When an ordered monolayer of the amine C4H11N (R-NH2 → RNH2*, R = butyl) on bare Cu(100) surface is calculated with r2SCAN+rVV10 on rev-vdW-DF2 geometries (remark: this kind of calculation missed its lab check; at one density or more, not every molecule is bonded to the surface), the energetically most favorable coverage on a per-molecule basis (out of 3.94, 4.51 and 5.26) is 3.94 molecules/nm².
When an ordered monolayer of the sulfonic acid C4H10O3S (R-SO3H → RSO3* + H*, R = butyl, H* on a surface anion) on clean (-111) surface of monoclinic HfO<sub>2</sub> is calculated with BEEF-vdW on rev-vdW-DF2 geometries (remark: this kind of calculation missed its lab check), the energetically most favourable coverage on a per-molecule basis, of 2.29 and 4.58 is 2.29 molecules/nm².
When an ordered monolayer of the thiol C11H24OS (R-SH → RS* + ½ H2, R = 11-hydroxyundecyl) on bare Ru(0001) is calculated with optB88-vdW on rev-vdW-DF2 geometries (remark: this kind of calculation missed its lab check), the energetically most favorable coverage on a per-molecule basis (out of 3.97, 4.54 and 5.29) is 4.54 molecules/nm².
We ran BEEF-vdW on rev-vdW-DF2 geometries on an ordered monolayer of the phosphonic acid C4H11O3P (R-PO(OH)2 → RPO3* + H2, R = butyl) on bare Mo(110) surface (remark: this kind of calculation missed its lab check) and found that its energetically most favorable coverage on a per-molecule basis (out of 3.58, 4.09 and 4.77) is 3.58 molecules/nm².
When an ordered monolayer of the carboxylic acid C13H10O2 (R-COOH → RCOO* + H*, R = biphenyl-4-yl, H* on a surface anion) on clean (101) facet of anatase-phase TiO<sub>2</sub> is calculated with rev-vdW-DF2 (remark: this kind of calculation missed its lab check; at one density or more, protons moved, so the layer isn't quite the equation's product), the energetically most favorable coverage on a per-molecule basis (out of 2.58, 3.45 and 5.17) is 3.45 molecules/nm².